formula & system & functional & remark & N–H bond length [Å] & shortest N–Hf bond length [Å] & largest bonded N–Hf distance [Å] & N–Mo(ads) bond length [Å] \\
\hline
aminated m-HfO$_{2}$(001) (3.8 μ-NH$_{2}$ nm⁻², 3.8 μ-OH nm⁻²) & surface N atom (bonded to H and 2 Hf, and to Mo of the adsorbate; 0.1 Å above the adsorbate-free surface's top heavy atom) beside the adsorbed product of the step N-H* + MoO2Cl2 → N-MoO2Cl* + HCl, surface coverage 0.95 nm⁻² & r2SCAN+rVV10 & the surface is metastable, as it has a lower form; the product may have lower forms & 1.02 & 2.29 & 2.34 & 1.96 \\